First-principles data

DFT-PBE gives the (100) surface of ZrPtGe2 (space group Pmn21) (6.2 Å film) a mean distance to the nearest neighbour of 2.656 Å, a distance between the film's outermost nuclei of 4.575 Å and a shortest distance between two atoms of 2.578 Å.
DFT (LDA) gives the (001) facet of AgTcO<sub>4</sub> (silver technetium oxide) (space group I4<sub>1</sub>/a, No. 88) (5.5 Å film) a mean distance to the nearest neighbour of 1.813 Å, a distance between the film's outermost nuclei of 4.708 Å and a shortest distance between two atoms of 1.701 Å.
PBE+D3(BJ) gives an atomically thin sheet of CdBrI (space group P3m1, No. 156) (4 layers) a mean distance to the nearest neighbour of 2.881 Å, a height between the outermost atoms of 23.08 Å and a mean spacing of the layers of 6.588 Å.
DFT-PBEsol predicts that the (001) facet of baddeleyite TiO<sub>2</sub> (9.9 Å film) has a mean distance to the nearest neighbour of 1.838 Å, a distance between the film's outermost nuclei of 9.383 Å and a shortest distance between two atoms of 1.784 Å.
DFT-PBEsol gives the (010) facet of Nb-W compound NbW (space group Cmmm, No. 65) (9.0 Å film) a mean distance to the nearest neighbour of 2.715 Å, a distance between the film's outermost nuclei of 6.832 Å and a shortest distance between two atoms of 2.654 Å.
DFT-PBE gives the (10-10) facet of WMoC<sub>2</sub> (tungsten molybdenum carbide) (space group P-3m1, No. 164) (5.1 Å film) a mean distance to the nearest neighbour of 2.110 Å, a distance between the film's outermost nuclei of 3.763 Å and a shortest distance between two atoms of 2.097 Å.
DFT-PBEsol gives the (100) facet of YAgTe<sub>2</sub> (yttrium silver telluride) (space group P-42<sub>1</sub>m, No. 113) (6.9 Å film) a mean distance to the nearest neighbour of 2.804 Å, a distance between the film's outermost nuclei of 6.810 Å and a shortest distance between two atoms of 2.706 Å.
DFT-PBEsol gives the (110) facet of CrSi<sub>2</sub> (chromium silicide) (space group I4/mmm, No. 139) (4.3 Å film) (remark: doubtful) a mean distance to the nearest neighbour of 2.399 Å, a distance between the film's outermost nuclei of 2.254 Å and a shortest distance between two atoms of 2.399 Å.
PBE+D3(BJ) gives a sheet of TiZrNTe2 (space group R3m) (3 layers) a mean distance to the nearest neighbour of 2.475 Å, a height between the outermost atoms of 26.07 Å and a mean spacing of the layers of 9.835 Å.
DFT-PBEsol predicts that a (101) film of Ta2Si (about 10 Å thick, with Ni for the outermost Si) has a mean distance to the nearest neighbour of 2.539 Å, a height between the outermost atoms of 8.095 Å and a distance from a replaced site to the nearest atom of the rest of the film of 2.412 Å.
DFT (LDA) gives the (11-20) facet of Cu-Zn compound Cu<sub>3</sub>Zn (space group R-3m, No. 166) (7.6 Å film) a mean distance to the nearest neighbour of 2.425 Å, a distance between the film's outermost nuclei of 6.497 Å and a shortest distance between two atoms of 2.394 Å.
DFT-PBEsol predicts that the (100) facet of Fe-Ni compound Fe<sub>5</sub>Ni<sub>2</sub> (space group C2/m, No. 12) (4.1 Å film) has a mean distance to the nearest neighbour of 2.366 Å, a distance between the film's outermost nuclei of 3.041 Å and a shortest distance between two atoms of 2.303 Å.